Simulation summary

Compound; Space group; System; Theory; Result
YHfPdCu; F-43m; -; SevenNet-0 (machine-learned potential); lowest optical phonon frequency at Γ (imaginary shown as negative) 61.64 cm^-1
Al3 As1 In1 P3; Pm; -; PBEsol; lowest optical phonon frequency at Γ (imaginary shown as negative) 58.40 cm^-1
tetradymite Bi2Te2S; -; uniaxial strain ε = -3% along [11-20]; r2SCAN+rVV10; lowest optical phonon frequency at Γ (imaginary shown as negative) 35.84 cm^-1
Cd2HgZnSe4; Cm; +1.6% biaxial strain in the (001) plane, other dimensions held; PBEsol; lowest optical phonon frequency at Γ (imaginary shown as negative) 28.09 cm^-1
B1 Ca1 N3 Sr2; P4/mmm; -; BEEF-vdW; lowest optical phonon frequency at Γ (imaginary shown as negative) -50.64 cm^-1
Hf3Sn; Pm-3m; on the lattice of Ti3Sn; HSE06; lowest optical phonon frequency at Γ (imaginary shown as negative) 160.4 cm^-1
In1 S3 Sb1; Cmc2_1; -; r2SCAN+D3(BJ); lowest optical phonon frequency at Γ (imaginary shown as negative) 29.48 cm^-1
NiAs-type AlAs; P63/mmc; +2% uniaxial strain along [0001]; PBEsol; lowest optical phonon frequency at Γ (imaginary shown as negative) 143.5 cm^-1
Pb2TiS3Se3; P3m1; -; LDA; lowest optical phonon frequency at Γ (imaginary shown as negative) 14.96 cm^-1
AgCu; I41/amd; -; SevenNet-l3i5 (machine-learned potential); lowest optical phonon frequency at Γ (imaginary shown as negative) 105.5 cm^-1
Mg3PI3; Pm; -; PET-MAD-S 1.6+D3(BJ) (machine-learned potential); lowest optical phonon frequency at Γ (imaginary shown as negative) 34.58 cm^-1
Ge1 Sb4 Si1 Zn2; I-4; -; r2SCAN; "lowest optical phonon frequency at Γ (imaginary shown as negative) 57.46 cm^-1; directionally averaged lattice thermal conductivity κL at 300 K 17.19 W/m·K; phonon thermal conductivity perpendicular to the c-axis at 300 K 17.19 W/m·K; κL along the c axis at 300 K 17.19 W/m·K; average κL at 300 K (isotopically pure) 17.64 W/m·K"